Computed values

Crystal & Symmetry & Method & Energy per atom referenced to the Pmn21 structure [meV/atom] \\
\hline
GaAlN2 & P3m1, no. 156 & DFT-PBE & 3.49 \\